DFT results

formula, space group, case, theory, remark, result
TaTiSi, P4/mbm, -, hybrid DFT (HSE06), -, density of states N(E) averaged over approximately EF ± 0.4 eV 0.458 states/eV per atom; VRH shear modulus G 139.3 GPa; Young's modulus (Voigt–Reuss–Hill average) 337.2 GPa; elastic constant C11 350.0 GPa; elastic constant C12 136.4 GPa; elastic constant C13 102.2 GPa
SnSi5, Cmc2_1, "Sn_i^× center, 36-site supercell, μ_Sn at the Sn-rich limit", hybrid DFT (HSE06), doubtful: it includes the strain energy of another functional's geometry, defect formation enthalpy ΔHf 1.72 eV
Zr2Ir6B, Fm-3m, -, DFT-PBEsol, -, formation energy -0.82 eV atom⁻¹
BaCu6As2, P4/mmm, -, DFT (r2SCAN), -, lattice parameter along the a axis 4.169 Å; lattice constant c 8.760 Å
Hf3ZrSe7Te, P3m1, "Cl_Se center (site 5 of 7), on 1 of 21 sublattice sites", rev-vdW-DF2, -, substitutional energy -0.54 eV
Zn2WMoN4, P-6m2, -, r2SCAN+SOC, -, reciprocal of the direction-averaged inverse hole effective mass 0.742 m₀
TaWV2S8, Pmm2, "Fe_V center (site 1 of 2), on 1 of 4 sublattice sites", DFT (LDA), doubtful: it includes the strain energy of another functional's geometry, substitutional energy 0.79 eV
BaLaSiGe, Cmc2_1, -, PBEsol+D3(BJ), -, density of states N(E) averaged over approximately EF ± 0.4 eV 0.689 states/eV per atom